CdI2-type HfSe2, 2D sheet, 2L | PBE0@PBE | ionization energy: 6.3 eV
AlGaO3 (11-20) surface (R3c, No. 161), thickness t = 9.8 Å | vdW-DF | ionization energy: 7.2 eV
MgCd2Cl6 (P-31m), sheet, 3 layers | r²SCAN+D3(BJ) | ionization energy: 8.3 eV
Zr4N4Cl3Br, sheet | r²SCAN+D3(BJ) (remark: doubtful) | ionization energy: 6.8 eV
SnGeSi4 (010) surface (Imm2, No. 44), 8.0 Å slab, dangling bonds saturated with H | DFT (LDA) | ionization energy: 4.4 eV
BaSe2 (010) surface (C2/c, No. 15), thickness t = 4.8 Å | DFT (LDA) | ionization energy: 5.5 eV
diamond cubic Si (111) surface (Fd-3m, No. 227), 12.6 Å slab, dangling bonds saturated with H | DFT-PBEsol | ionization energy: 4.7 eV
Ga4CdAs4S (11-20) surface (R3m, No. 160), thickness t = 6.0 Å | DFT (LDA) | ionization energy: 5.3 eV